First-principles data

| Formula | Symmetry | System | Functional | Remark | Result |
|---|---|---|---|---|---|
| tetragonal TaMn2Ge | P4/mmm | - | SevenNet-0 (machine-learned potential) | doubtful: it relaxed to a cell whose proportions differ from the given one's by over 8% | energy of formation -0.16 eV/atom |
| cubic NbCo2Cu (110) | Fm-3m | t_film = 6.1 Å | PET-OMat-S (machine-learned potential) | - | surface energy 2.18 J/m2 |
| hexagonal MnCuGa | P-62m | - | PET-OMat-S (machine-learned potential) | - | energy of formation -0.06 eV/atom |
| tetragonal VFe6Ga | P4/mmm | substitutional Zn impurity at the Ga site (Zn_Ga), 1/4 substitution | r²SCAN | doubtful | lattice constant a 4.064 Å; lattice constant c 5.876 Å; mean distance from the doped site to its 8 nearest neighbours 2.515 Å; change in volume per atom 0.042 % |